At the transition-state theory on ωB97M-V//r2SCAN+rVV10 level, the reaction O-H* + RuCpEt(CO)2 → O-Ru(C5H5)(CO)2* + C2H6 (RuCpEt(CO)2 = dicarbonyl(cyclopentadienyl)(ethyl)ruthenium) on β-Si₃N₄(0001) with 6.0 × 10¹⁴ cm⁻² OH and 6.0 × 10¹⁴ cm⁻² NH (1.50 nm² surface unit cell, gas-phase pressure of 10 Pa) (remark: not checked against measurements; the slab has a lower form) shows a Arrhenius activation energy of desorption of the gaseous product (250 °C) of 0.20 eV and a log10 of the rate constant of desorption of the gaseous product in s⁻¹ (250 °C) of 12.1. At the transition-state theory on r2SCAN+rVV10 level, the reaction [C4H10O3P]H* + Hf(NEtMe)4 → [C4H10O3P]Hf(NEtMe)3* + HNEtMe (Hf(NEtMe)4 = tetrakis(ethylmethylamido)hafnium) at a full inhibitor layer of butylphosphonic acid (bound by BuPO3H2 + OH* → PC4H10O3* + H2O; 3.3 per nm²) on amorphous HfO₂ with 6.7 OH/nm² (1.19 nm² surface unit cell, gas-phase pressure of 10 Pa) (remark: not checked against measurements; one patch of a glass that a learned potential made; with estimated vibrations) shows a Arrhenius activation energy of desorption of the gaseous product (250 °C) of 0.51 eV, a log10 of the prefactor of desorption of the gaseous product in s⁻¹ (250 °C) of 16.5 and a log10 of the rate constant of desorption of the gaseous product in s⁻¹ (250 °C) of 11.6. According to transition-state theory on r2SCAN+rVV10, the reaction triazole* → triazole at a full inhibitor layer of 1,2,4-triazole (bound by triazole + OH* → C2H2N3* + H2O; 2.7 per nm²) on amorphous Al₂O₃ with 7.2 OH/nm² (slab cell with a surface area of 1.11 nm²) (remark: this method missed its lab check on layers' densities and losses; one patch of a glass that a learned potential made; the slab has a lower form) has a Arrhenius activation energy of desorption of the gaseous product (250 °C) of 1.20 eV, a log10 of the prefactor of desorption of the gaseous product in s⁻¹ (250 °C) of 17.8 and a log10 of the rate constant of desorption of the gaseous product in s⁻¹ (250 °C) of 6.3. According to transition-state theory on r2SCAN+rVV10, the reaction [C2H3O2]* + HfCp2Me2 → Me* + [C2H3O2]Hf(C5H5)2Me (HfCp2Me2 = bis(cyclopentadienyl)dimethylhafnium) at a full inhibitor layer of acetic acid (bound by AcOH + OH* → C2H3O2* + H2O; 3.4 per nm²) on amorphous SiO₂ with 4.1 OH/nm² (1.45 nm² surface unit cell, gas-phase pressure of 10 Pa) (remark: not checked against measurements; one patch of a glass that a learned potential made; the separated products may be too high; the slab has a lower form; with estimated vibrations) has a Arrhenius activation energy of desorption of the gaseous product (250 °C) of 0.70 eV, a log10 of the prefactor of desorption of the gaseous product in s⁻¹ (250 °C) of 19.0 and a log10 of the rate constant of desorption of the gaseous product in s⁻¹ (250 °C) of 12.3. At the transition-state theory on HSE06-D3(BJ)//r2SCAN+rVV10 level, the reaction [C4H10O3P]H* + MoO2Cl2 → [C4H10O3P]MoO2Cl* + HCl at a full inhibitor layer of butylphosphonic acid (bound by BuPO3H2 + OH* → PC4H10O3* + H2O; 4.5 per nm²) on m-ZrO₂(1̄11) hydroxylated with 4.5 bridging OH nm⁻² (1.33 nm² surface unit cell, gas-phase pressure of 10 Pa) (remark: not checked against measurements; a chelated product may be lower; the reference layer relaxed to a lower form; the separated products may be too high; with estimated vibrations) shows a Arrhenius activation energy of desorption of the gaseous product (400 °C) of 0.48 eV and a log10 of the rate constant of desorption of the gaseous product in s⁻¹ (400 °C) of 11.4.